{"compound": "H-terminated Si(100)-(2×1), one H per surface dimer atom", "system": "butylphosphonic acid adsorbed, 1.18 nm² cell", "method": "transition-state theory on ωB97M-V//r²SCAN+rVV10", "remark": "not checked against measurements", "log10 of the molecular desorption rate constant in s⁻¹ at 150 °C": 10.2, "log10 of the molecular desorption rate constant in s⁻¹ at 250 °C": 11.8, "log10 of the molecular desorption rate constant in s⁻¹ at 350 °C": 12.9}
{"compound": "non-crystalline HfO₂ with 6.7 surface OH groups per square nanometer", "system": "(cyclopentadienyl)tris(dimethylamido)hafnium adsorbed on a full inhibitor layer of (dimethylamino)trimethylsilane (bound by SiMe3(NMe2) + H* → SiC3H9* + C2H7N; 2.5 per nm²), 1.19 nm² cell", "method": "transition-state theory on rev-vdW-DF2//r²SCAN+rVV10", "remark": "not checked against measurements; one patch of a glass that a learned potential made; with estimated vibrations", "log10 of the molecular desorption rate constant in s⁻¹ at 150 °C": 11.9}